Computed values

At the r2SCAN level, cubic ZrN (space group Fm-3m) ([111] tensile test at a constant confining pressure of 4 GPa, other stresses relaxed, stress and strain measured from the hydrostatically compressed state) (remark: past the first instability in r2SCAN) shows a minimum phonon frequency over q-points commensurate with a small supercell at a tensile strain of 22.5% (excluding acoustic modes at Γ, imaginary given as negative) of -3.91 THz, a minimum phonon frequency over q-points commensurate with a small supercell at a tensile strain of 25% (excluding acoustic modes at Γ, imaginary given as negative) of -5.85 THz and a minimum phonon frequency over q-points commensurate with a small supercell at a tensile strain of 37.5% (excluding acoustic modes at Γ, imaginary given as negative) of -11.47 THz.
At the r2SCAN level, cubic GaSb (space group F-43m) (under uniaxial strain perpendicular to (100), in-plane lattice parameters fixed) shows a minimum phonon frequency over q-points commensurate with a small supercell at a tensile strain of 27% (excluding acoustic modes at Γ, imaginary given as negative) of 1.41 THz.
According to r2SCAN, tetragonal AlTi (space group P4/mmm) (L1₀, constrained uniaxial strain normal to (100), lateral strains zero) (remark: run without spin, though a magnetic state lies lower at the highest stress) has a minimum phonon frequency over q-points commensurate with a small supercell at a tensile strain of 12% (excluding acoustic modes at Γ, imaginary given as negative) of 2.45 THz and a minimum phonon frequency over q-points commensurate with a small supercell at a tensile strain of 18% (excluding acoustic modes at Γ, imaginary given as negative) of 1.99 THz.
According to r2SCAN+rVV10, trigonal ZrS2 (space group P-3m1) (1T polytype, pulled in tension in the [0001] direction, other stresses relaxed) has a minimum phonon frequency over q-points commensurate with a small supercell at a tensile strain of 8.8% (excluding acoustic modes at Γ, imaginary given as negative) of 0.45 THz.